Computed values

RuAl (Pm-3m), C trapped at a vacancy of Al, C next to 4 Ru and 1 Al, including the vacancy's formation, C taken from diamond, removed Al referred to the pure element; PBEsol on rescaled r2SCAN geometries (remark: not checked against measurements); solution energy E<sub>sol</sub> excluding zero-point energy: 3.85 eV
A15 Mo<sub>3</sub>Ir, r2SCAN structure; DFT (PBEsol) (remark: the lattice has imaginary phonons at 295 K in one or more functionals); ρ₀λ figure of merit in the constant-mean-free-path approximation: 8.32 ×10⁻¹⁶ Ω m²
gaseous PH(OH)⁻, singlet, anion of: hydrido(hydroxo)phosphorus; ωB97X-D3(BJ); P partial atomic charge (Hirshfeld): -0.62 e; q<sub>Hirshfeld</sub>(terminal H on central P): -0.11 e; net Hirshfeld charge of the hydroxide ligand: -0.27 e
parallel-plate capacitor of wurtzite-type AlN(0001) with both Ni(110) plates grounded, 8 cation planes thick, fcc Ni strained to fit the film, abrupt single-domain model, planes counted from the interface that the polarization points away from; r2SCAN+rVV10 (remark: not checked against measurements); N(E<sub>F</sub>) in cation plane 1: 0.0068 per eV per cation; N(E<sub>F</sub>) in cation plane 2: 0.00080 per eV per cation; N(E<sub>F</sub>) in cation plane 3: 8.7e-05 per eV per cation; N(E<sub>F</sub>) in cation plane 4: 1.8e-05 per eV per cation; N(E<sub>F</sub>) in cation plane 5: 6.3e-05 per eV per cation; N(E<sub>F</sub>) in cation plane 6: 0.00045 per eV per cation
amorphous SiO2 with 4.1 OH per nm², reaction O-[C3H9Si]* + ZrCl4 → O-ZrCl3* + [C3H9Si]Cl at a full inhibitor layer of (dimethylamino)trimethylsilane (bound by SiMe3(NMe2) + H* → SiC3H9* + C2H7N; 2.8 per nm²), less one molecule per cell,, 1.45 nm² cell; r2SCAN+rVV10 (remark: one patch of a glass that a learned potential made; the slab has a lower form); TS bond length of the reacting Si–Cl pair: 2.70 Å; TS bond length of the reacting Zr–O pair: 2.17 Å; TS bond length of the reacting Si–O pair: 2.20 Å; TS bond length of the reacting Zr–Cl pair: 2.47 Å
β-Si3N4(0001) with 6.0 NH2 and 6.0 NH per nm², band of the symmetric N-H stretch of NH2 bonded to Si (2 modes per cell) at the reacting site after the step N-MoF5* + NH3 → N-MoF4(NH2)* + HF (earlier: MoF6 binds at N-H and loses F as HF; one surface proton had also moved), 1.5 nm² cell; rev-vdW-DF2 (remark: not checked against measurements; the product may have lower forms); out-of-plane IR intensity per cell: 7.1 km/mol
wurtzite ZnO (P63mc), Mg on Zn's site, with the pure elements as reservoirs; r2SCAN with HSE06 band edges (remark: not checked against measurements); formation energy with the Fermi level at midgap: -2.47 eV; stable charge state q at midgap E<sub>F</sub>: 0.00 e
Cu (No. 225), one hydrogen atom captured by a single vacancy, H next to 5 Cu, including the vacancy's formation, H taken from H2 gas; r2SCAN+rVV10 on rescaled r2SCAN geometries (remark: not checked against measurements); solution energy E<sub>sol</sub> excluding zero-point energy: 1.38 eV; ZPE-corrected solution energy (ZPE from r2SCAN): 1.39 eV
amorphous In-Zn mixed oxide with a molar In-to-Zn ratio of 2:1, In atom (bonded to 6 O; 3.48 Å from the defect) at an O vacancy holding one H (charge +1; as H on metal; the missing O was bonded to 4 In; nearest metals In at 2.1 Å, In at 2.2 Å, In at 2.6 Å, In at 3.0 Å and In at 3.5 Å); HSE06 on r2SCAN geometries (remark: such values missed their lab check, which had only other elements; a learned potential made the glass; the sign means little, as η is near 1); indium-115 quadrupolar coupling C_Q: 194 MHz
monoclinic HfO<sub>2</sub>, Cr<sub>Hf</sub> defect, net spin 2 μB at charge 0 and 3 μB at charge -1; HSE06 hybrid DFT (remark: such values missed their lab check); emission linewidth at 0 K for electron capture by the 0 charge state: 0.62 eV
YNi<sub>2</sub>P<sub>2</sub> (No. 139), r2SCAN structure; LAK + Boltzmann transport with a constant mean free path (remark: the same calculation in r2SCAN missed its lab check); ordinary low-field Hall coefficient R<sub>H</sub> for B ∥ a at 295 K (negative for electrons): 2.70 ×10⁻¹⁰ m³/C; low-field ordinary Hall coefficient R<sub>H</sub> at 295 K for B ∥ c: 3.33 ×10⁻¹⁰ m³/C; ordinary R<sub>H</sub> at 295 K (low-field limit, directional average, negative if electron-like): 2.91 ×10⁻¹⁰ m³/C
hydrogenated amorphous silicon carbonitride (SiCN:H) with 39% H (modelled as Si36N22C28H54), one HF molecule, at one cell's bottleneck, centred 2.02 Å from the nearest atom of the undisturbed glass, closest contact H to H 1.86 Å, at the transition state; r2SCAN+rVV10 (remark: the glass is a bond-switching model; for the intact gas, which may also react with the glass; a lower path may be missing); highest harmonic frequency of the guest (host atoms fixed): 3810 cm-1; 2nd highest harmonic frequency of the guest (host atoms fixed): 490 cm-1; 3rd highest guest harmonic frequency in the frozen-host approximation: 220 cm-1; 4th highest harmonic frequency of the guest (host atoms fixed): 160 cm-1; 5th highest harmonic frequency of the guest (host atoms fixed): 80 cm-1
Hf(OMe)4 adsorbed on bare monoclinic WO3(001), coverage 0.92 per nm², intact; ωB97M-V//r2SCAN+rVV10 (remark: not checked against measurements; partly dissociated, with a bond stretched by over 18%; counts from the monomer, though the vapour can be largely dimers); adsorption energy (negative if bound): -2.63 eV
aqueous oxidation of the Si-H bond of Si(SiH3)(PH2)(OH)-H (a cluster model of silicon with phosphorus) by HO2⁻, 3 further explicit waters, etchant at 1 mol/L, multistep oxidation; ωB97M-V/SMD//B3LYP-D4 (remark: this method missed its lab check); electronic energy of the pre-reaction complex with respect to the separated reactants: -67.5 kJ mol⁻¹; TS1 electronic energy relative to the free reactants (Si-O bond forms): -49.0 kJ mol⁻¹; ΔE<sub>elec</sub> of the intermediate (adduct) vs. separated reactants: -70.5 kJ mol⁻¹; E<sub>el</sub>(product complex) − E<sub>el</sub>(separated reactants): -511.0 kJ mol⁻¹
gaseous GeF2Br2, name: dibromodifluorogermane; binary-encounter-Bethe (BEB) theory on Hartree-Fock orbitals with an ωB97M-V threshold (remark: not checked against measurements); total electron-impact ionization cross section at 100 eV: 10.8 Å²; total electron-impact ionization cross section at 200 eV: 8.76 Å²; total electron-impact ionization cross section at 500 eV: 5.25 Å²; total electron-impact ionization cross section at 1000 eV: 3.22 Å²
a-InGaZnO<sub>4</sub> (cooling rate 3 K/ps), O atom (bonded to 2 In and 2 Ga; 2.75 Å from the defect) at interstitial H (charge -1; as H on metal; nearest metals Ga at 1.7 Å, Zn at 1.8 Å, Ga at 2.5 Å, In at 2.9 Å and In at 3.2 Å); HSE06 on r2SCAN geometries (remark: such values missed their lab check; a learned potential made the glass; usually not the lowest form at this charge); C_Q (e²qQ/h) of ¹⁷O: -1.05 MHz